Compound & Case & Functional & Remark & Energy change on reactive adsorption of the gas-phase molecule (negative if exothermic) [eV] \\
\hline
AlMe3 adsorbed on α-quartz SiO2(0001) with 9.7 F per nm² & coverage 0.70 per nm², reacted: split into AlC2H6F (with F from the surface, on F) and CH3 (on Si), 1 Al-C bond opened & r²SCAN+rVV10 & not checked against measurements; counts from the monomer, though the vapour can be largely dimers; other products may be lower & -1.39 \\
SiF₂ on the 2×1 reconstructed Si(100) surface terminated by one H per dimer atom & coverage 0.85 per nm², reacted: its Si on 2 Si, inserted into a surface bond, and in the surface 1 Si-Si bond opened & HSE06-D3//r²SCAN+rVV10 & not checked against measurements; other products may be lower & -1.97 \\
clean monoclinic HfO₂(001) substrate after SiH₄ adsorption & coverage 0.95 per nm², reacted: split into SiH3 (on Hf and O) and H (on Hf), 1 Si-H bond opened & HSE06-D3//r²SCAN+rVV10 & not checked against measurements; the surface is metastable, as it has a lower form; other products may be lower & -2.14 \\